Computed values

rhombohedral diindium trioxide(0001) (4.9 Å thick layer) was studied in r2SCAN meta-GGA, where its mean distance to the closest neighbouring atom equals 2.031 Å, its slab thickness between the outermost nuclei equals 3.182 Å and its minimum interatomic distance equals 1.998 Å.

In3P2As(11-20) in No. 156 (8.5 Å thick layer) was studied in DFT (PBE), where its mean distance to the closest neighbouring atom equals 2.569 Å, its slab thickness between the outermost nuclei equals 7.170 Å and its minimum interatomic distance equals 2.539 Å.

Within DFT (PBEsol), CaPbZr2O6 in No. 25 is found to have a mean distance to the closest neighbouring atom of 2.106 Å, an a of 4.060 Å, a unit-cell edge length b of 8.157 Å and an average distance between Zr and its 5 nearest neighbours of 2.050 Å.

PtTe(11-20) in No. 166 (5.9 Å thick layer) was studied in DFT (PBE), where its mean distance to the closest neighbouring atom equals 2.622 Å, its slab thickness between the outermost nuclei equals 4.869 Å and its minimum interatomic distance equals 2.601 Å.

Within r2SCAN meta-GGA, GaAlBAs3(11-20) in No. 156 (7.7 Å thick layer) is found to have a mean distance to the closest neighbouring atom of 2.239 Å, a slab thickness between the outermost nuclei of 6.586 Å and a minimum interatomic distance of 2.040 Å.

Within DFT (PBEsol), Sc3InAlN5(1 1 0) in No. 107 (8.9 Å thick layer) is found to have a mean distance to the closest neighbouring atom of 2.113 Å, a slab thickness between the outermost nuclei of 6.961 Å and a minimum interatomic distance of 1.974 Å.

ScPdZnAl(1 1 0) in No. 216 (6.8 Å thick layer) was studied in DFT (PBE), where its mean distance to the closest neighbouring atom equals 2.673 Å, its slab thickness between the outermost nuclei equals 5.282 Å and its minimum interatomic distance equals 2.639 Å.

The (0 0 1) surface of carobbiite (potassium fluoride) (8.1 Å thick layer) was studied in DFT (PBE), where its mean distance to the closest neighbouring atom equals 2.690 Å, its slab thickness between the outermost nuclei equals 5.399 Å and its minimum interatomic distance equals 2.682 Å.

Within DFT (PBEsol), the (100) surface of Nb2CrMnP2 in Pmn21 (3.5 Å film) is found to have a mean distance to the closest neighbouring atom of 2.345 Å, a slab thickness between the outermost nuclei of 2.261 Å and a minimum interatomic distance of 2.247 Å.

wurtzite aluminium arsenide(10-10) in No. 186 (3.5 Å thick layer) was studied in r2SCAN meta-GGA, where its mean distance to the closest neighbouring atom equals 2.385 Å, its slab thickness between the outermost nuclei equals 1.657 Å and its minimum interatomic distance equals 2.385 Å.

In2PAs(11-20) in No. 160 (6.3 Å thick layer) was studied in DFT (PBEsol), where its mean distance to the closest neighbouring atom equals 2.567 Å, its slab thickness between the outermost nuclei equals 4.849 Å and its minimum interatomic distance equals 2.514 Å.

The (100) surface of CoB in Pnma (10.2 Å film) was studied in DFT (PBEsol), where its mean distance to the closest neighbouring atom equals 1.929 Å, its slab thickness between the outermost nuclei equals 9.092 Å and its minimum interatomic distance equals 1.806 Å.

A 2D slab of boron monoarsenide in No. 194 (3 monolayers) was studied in rev-vdW-DF2, where its mean distance to the closest neighbouring atom equals 1.958 Å and its average layer-to-layer distance equals 3.706 Å.

MoRu(11-20) in No. 187 (4.1 Å thick layer) was studied in DFT (PBEsol), where its mean distance to the closest neighbouring atom equals 2.519 Å, its slab thickness between the outermost nuclei equals 2.511 Å and its minimum interatomic distance equals 2.487 Å.

fcc metallic silver(0 0 1) (6.1 Å thick layer) was studied in DFT (PBEsol), where its mean distance to the closest neighbouring atom equals 2.841 Å, its slab thickness between the outermost nuclei equals 3.986 Å and its minimum interatomic distance equals 2.841 Å.

The (10-10) surface of w-BN in P63mc (13.3 Å film) was studied in DFT (PBE), where its mean distance to the closest neighbouring atom equals 1.524 Å, its slab thickness between the outermost nuclei equals 11.69 Å and its minimum interatomic distance equals 1.393 Å.

Within DFT (PBEsol), B33 ZrNi(0 1 0) in No. 63 (19.7 Å thick layer) is found to have a mean distance to the closest neighbouring atom of 2.611 Å, a slab thickness between the outermost nuclei of 17.42 Å and a minimum interatomic distance of 2.562 Å.

wurtzite aluminium nitride(11-20) (7.8 Å thick layer) was studied in DFT (PBE), where its mean distance to the closest neighbouring atom equals 1.850 Å, its slab thickness between the outermost nuclei equals 6.243 Å and its minimum interatomic distance equals 1.797 Å.

Within DFT (PBEsol), ilmenite cadmium metastannate(0001) (20.0 Å thick layer) is found to have a mean distance to the closest neighbouring atom of 2.084 Å, a slab thickness between the outermost nuclei of 17.88 Å and a minimum interatomic distance of 2.037 Å.

A (010) film of HfSnO4 (about 7 Å thick ({100} on the underlying tetragonal axes), with S for the outermost O) was studied in DFT (PBEsol), where its mean distance to the closest neighbouring atom equals 2.112 Å, its vertical distance between the top and bottom atoms equals 8.164 Å and its distance from a substituted site to the nearest host atom in the film equals 2.357 Å.

Within DFT (PBE), a slab cut parallel to the (11-20) plane of CdZn3S4 (about 8 Å thick, orientation given in the ordered crystal's axes, with selenium in place of the outermost sulfur) is found to have a mean distance to the closest neighbouring atom of 2.332 Å, a vertical distance between the top and bottom atoms of 7.098 Å and a distance from a substituted site to the nearest host atom in the film of 2.398 Å.

Within DFT (PBE), Cd4ZnTe5(1 0 0) in No. 44 (6.9 Å thick layer) is found to have a mean distance to the closest neighbouring atom of 2.751 Å, a slab thickness between the outermost nuclei of 5.063 Å and a minimum interatomic distance of 2.613 Å.

Within r2SCAN meta-GGA, the (110) surface of zinc-blende GaSb in F-43m (11.0 Å film) is found to have a mean distance to the closest neighbouring atom of 2.643 Å, a slab thickness between the outermost nuclei of 9.204 Å and a minimum interatomic distance of 2.625 Å.

Within DFT (PBEsol), a slab cut parallel to the (11-20) plane of CoPdNi (t ≈ 8 Å, outermost Pd atoms replaced with Pt) is found to have a mean distance to the closest neighbouring atom of 2.404 Å, a vertical distance between the top and bottom atoms of 6.655 Å and a distance from a substituted site to the nearest host atom in the film of 2.581 Å.